According to MACE-MPA-0 (machine-learned potential), tin incorporated on the antimony sublattice (Sn_Sb) in triclinic Cs2Ba3Cu2Sb2S10 in P-1, no. 2 (site fraction 1/4) has an energy of substitution of 0.02 eV.
According to HSEsol, the orthorhombic Ba3SiCl2(100) surface in Immm, no. 71 (4.7-Å-thick slab) has an ionization potential (IP) of 2.26 eV.
At the PBEsol level, orthorhombic Co5GaB2 in Immm, no. 71 shows a unit cell dimension a of 2.683 Å, a b of 5.195 Å, a unit-cell parameter c of 10.94 Å, a density of 8.409 g/cm3, an average nearest-neighbor distance ⟨dNN⟩ of 2.072 Å and a mean B–neighbor distance (7 nearest neighbors) of 2.026 Å.
According to r2SCAN, monoclinic LaY2Fe4Ni5 in C2, no. 5 has a mean Ni–neighbor distance (6 nearest neighbors) of 2.535 Å and a mean Fe–neighbor distance (6 nearest neighbors) of 2.518 Å.
At the vdW-DF2 level, molybdenum incorporated on the tantalum sublattice (Mo_Ta) (site 1 of 3) in a sheet of Ta5S8 (site fraction 1/10) (remark: doubtful: it includes the strain energy of another functional's geometry) shows an energy of substitution of 0.52 eV.
At the r2SCAN level, arsenic incorporated on the germanium sublattice (As_Ge) in tetragonal ordered Pt2Ge0.5Si0.5 in P4/mmm, no. 123 (site fraction 1/4) shows a unit cell dimension a of 3.936 Å, a unit-cell parameter c of 6.245 Å, an average bond length at the dopant site (8 nearest neighbors) of 2.568 Å and a change in average atomic volume of 0.569 %.
According to MS-B86bl, niobium incorporated on the titanium sublattice (Nb_Ti) in hexagonal SrTiSn3 in P63/mmc, no. 194 (site fraction 1/6) has a density of electronic states g(E) within roughly 0.4 eV on either side of the Fermi level of 0.537 states/eV per atom.
At the r²SCAN+rVV10 level, neutral hydrogen at an interstitial site (H_i) in orthorhombic Mn3FeNi12 in Cmmm, no. 65 (calculated in a cell of 32 atoms) shows a density of electronic states g(E) within roughly 0.4 eV on either side of the Fermi level of 0.494 states/eV per atom, a spin polarisation in the vicinity of the Fermi level of -34.46 %, a total spin moment ms of the cell of 44.18 μ_B and a maximum site-projected spin moment of 3.628 μ_B.
According to HSE06, the tetragonal VCo2Ga3(110) surface in P4/mmm, no. 123 (7.9-Å-thick slab) (remark: doubtful: it includes the strain energy of another functional's geometry) has a γ_surf of 1.79 J/m^2.
At the PBEsol level, the trigonal SrAl2H2(11-20) surface in P-3m1, no. 164 (9.0-Å-thick slab) shows an extent of the slab's atomic coordinates along the surface normal of 6.885 Å and a minimum distance between any two atoms of 1.719 Å.
According to r2SCAN, titanium incorporated on the zirconium sublattice (Ti_Zr) in tetragonal ZrNb3C2N2 in P4/mmm, no. 123 (site fraction 1/4) has an energy of substitution of 0.11 eV.
At the r2SCAN level, tetragonal Sr2Cu3Ga4Ge in P-4m2, no. 115 shows a ΔHf of -0.35 eV atom⁻¹.